DFT results

perovskite-type BaSnO3, -2% biaxially strained (001) film, I4/mcm structure, pseudo-cubic axes a ≤ b, single-domain fixed-strain response at 0 K / PBEsol (remark: not checked against measurements) / large-signal out-of-plane permittivity over ±1 MV/cm: 22.0 / induced polarization along the film normal at E = 1 MV/cm: 1.86 μC/cm2 / energy stored per unit volume at a through-thickness field of 1 MV/cm: 0.94 J/cm³
rutile polymorph of TiO2, (100) film at -1% biaxial strain, space group Pnnm, the ideal rutile cell's axes, single domain at 0 K and fixed strain / LDA (remark: the same calculation in r2SCAN+rVV10 missed its lab check; undoped rutile TiO2 comes out much too soft) / large-signal out-of-plane permittivity over ±1 MV/cm: 167 / induced polarization along the film normal at E = 1 MV/cm: 14.72 μC/cm2 / energy stored per unit volume at a through-thickness field of 1 MV/cm: 6.95 J/cm³
anatase-phase TiO2 with 4 Ga substituted for Ti and 2 O atoms removed in a cell of 8 formula units, lowest-energy arrangement identified, zero stress, space group P1, ideal anatase setting with a ≤ b, monodomain, clamped (constant-strain) response at 0 K / PBEsol (remark: the same calculation in r2SCAN+rVV10 missed its lab check; the anatase cell is probably only metastable; the anatase cell is partly reconstructed) / differential permittivity along b averaged over fields from −1 to +1 MV/cm: 23.3 / change in b-axis polarization from 0 to 1 MV/cm, for the stiffer sign of the field: 1.97 μC/cm2 / dielectric energy density at 1 MV/cm applied in the less easily polarised sense of the b axis: 0.98 J/cm³ / ΔPb from 0 to 1 MV/cm (E ∥ b, softer sense): 1.98 μC/cm2 / stored energy density at 1 MV/cm along the b axis for the softer field polarity: 0.99 J/cm³
rutile TiO2 with 1 Al for Ti and 1 F for O in 8 formula units, lowest arrangement found, (101) film clamped to the lattice of SnO2, space group P1, the ideal rutile cell's axes, single domain at 0 K and fixed strain / PBEsol (remark: the same calculation in r2SCAN+rVV10 missed its lab check; for one orientation of the dopants; the cell is polar, so this may be a frozen ferroelectric's response; undoped rutile TiO2 comes out much too soft) / large-signal out-of-plane permittivity over ±1 MV/cm: 89.1 / induced polarization along the film normal at E = 1 MV/cm (stiffer bias polarity): 7.68 μC/cm2 / out-of-plane energy storage density at 1 MV/cm (stiffer polarity): 3.81 J/cm³
Ga-doped rutile TiO2 with 2 Ga replacing Ti and 2 interstitial H per 8 formula units, lowest-energy ordering found, stress-free lattice, symmetry P1, ideal rutile axes chosen so that a ≤ b, single domain, mechanically clamped response at 0 K / r2SCAN+rVV10 with PBEsol's Born charges and ε∞ (remark: this method missed its lab check; undoped rutile TiO2 comes out much too soft) / c-axis large-signal dielectric constant κ for a ±1 MV/cm field swing: 82.9 / ΔPc at 1 MV/cm (E ∥ c, stiffer sense): 7.09 μC/cm2 / charged energy density at 1 MV/cm along c, in the less polarisable sense: 3.47 J/cm³ / ΔPc at 1 MV/cm (E ∥ c, softer sense): 7.41 μC/cm2 / capacitive energy density at a c-axis field of 1 MV/cm (dielectrically softer polarity): 3.69 J/cm³